| compound | space group | system | theory | result | experimental value |
|---|---|---|---|---|---|
| SrCd2Si2 | I4/mmm | - | isotropic Eliashberg theory in r2SCAN | superconducting temperature by isotropic Eliashberg theory 0.1 K | - |
| SnSe | P63mc | - | HSE06+D3 | computed band gap 0.00 eV | SnSe (Pnma): band gap = 0.9 eV (approximate) |
| Li2MnZr2Cl12 | P312 | - | a learned potential, quasi-harmonic to first order, on a structure that the potential relaxed and DFT didn't | mean linear thermal expansion at 300 K by a learned potential 24.8 10⁻⁶/K; mean Grüneisen parameter at 300 K by a learned potential 1.42; thermal pressure coefficient at 300 K by a learned potential 2.45 MPa/K; thermal expansion along a at 300 K by a learned potential 25.1 10⁻⁶/K; thermal expansion along b at 300 K by a learned potential 25.1 10⁻⁶/K; thermal expansion along c at 300 K by a learned potential 24.2 10⁻⁶/K | - |
| Cs2NaSbS4 | I-42m | - | r2SCAN+rVV10 | net moment 0.00 μB/atom | - |
| YOBr3 | Cmc21 | - | r2SCAN+rVV10 with independent particles and HSE06's gap, at long wavelengths | long-wave birefringence by independent particles 0.609; long-wave refractive index by independent particles 2.07 | - |
| CaTaN2 | P63/mmc | wavelength: 555, thickness: 200 | DFT-PBEsol | redness a* 2; yellowness b* -19; chroma C* 19; share of sunlight that a flat surface absorbs 51 %; transmittance of daylight through a film 200 nm thick 3 %; width of the hyperbolic range of photon energy 0.37 eV | - |
| YPd2Be3 | Pmmm | - | DFT-PBEsol | net moment 0.00 μB/atom | - |
| RbAgTe | P63/mmc | - | DFT-HSE06 | computed band gap 1.39 eV | - |